DFT results

When intermetallic ZrMnZnCu₃ (R3m) is calculated with PET-OMat-S (machine-learned potential), the energy of mixing from ZrMnZn4 and ZrMnCu4 in the F-43m structure is -23.64 meV/atom.